Within DFT (PBE), RbSnBr2I (P4/mmm, no. 123) is found to have a me* of 0.08 m0.
Al2PAs (R3m) was studied in DFT-LDA, where its me* equals 0.31 m0.
Within PBE+D3(BJ), Cd3Ga2SnO8 (Cm, no. 8) ((001) biaxial strain, ε = +1.2%) is found to have a me* of 0.16 m0.
Within DFT (PBEsol), niobium mononitride (I41md, no. 109) (remark: doubtful: the gap is so narrow that the bands may be inverted) is found to have a me* of 0.47 m0.
CdPb3O4 (P4mm, no. 99) was studied in PBE+D3(BJ), where its me* equals 0.50 m0.
Within rev-vdW-DF2, Sn2Pb2SSe3 (Pm, no. 6) (at a pressure of 2 GPa) is found to have a me* of 0.23 m0.
Within r2SCAN meta-GGA, Cs2Pb2Br3I3 (Pmmm, no. 47) (at a pressure of 1 GPa) is found to have a me* of 0.17 m0.
alpha-alane (under uniaxial strain of +2% in the [0001] direction) was studied in DFT (PBE), where its me* equals 0.30 m0.
Within WC, AgCuZrS3 (Cmcm, no. 63) is found to have a me* of 0.37 m0.
InSc2AlS6 (R3, no. 146) was studied in DFT-LDA, where its me* equals 0.64 m0.
Within DFT-LDA, In2GaScN4 (Pm, no. 6) (constrained to the In2GaAlN4 lattice) is found to have a me* of 0.20 m0.
Within GFN1-xTB (tight binding), 2H-WSSe (P63mc) is found to have a me* of 0.63 m0.